Computed values

HSE06 on r2SCAN geometries gives an K atom inserted into amorphous Zn2SiO4 (q = +1, mean over supercells) (remark: not checked against measurements; a learned potential made the glass; a lower path may be missing) a barrier to diffuse 10 Å from its lowest-energy site of 2.62 eV.

DD-PBE0 on r2SCAN geometries gives an extra Ru atom in amorphous SiO2 with one OH group to six Si (charge 0, mean over cells) (remark: not checked against measurements; the glass is a bond-switching model; a lower path may be missing) a barrier to diffuse 10 Å from its lowest-energy site of 2.18 eV.

r2SCAN+rVV10 on r2SCAN geometries predicts that an Ca atom inserted into amorphous Ta2O5 (q = +2, mean over supercells) (remark: not checked against measurements; a learned potential made the glass) has a barrier to diffuse 10 Å from its lowest-energy site of 2.60 eV.

r2SCAN predicts that an interstitial Sb in porous organosilicate glass (SiCOH) (methyl:Si ratio 2:3) (q = 0, mean over supercells) (remark: not checked against measurements; the glass is a bond-switching model; charge or spin leaves the guest in some cells; a saddle is unconfirmed) has a barrier to diffuse 10 Å from its lowest-energy site of 2.28 eV.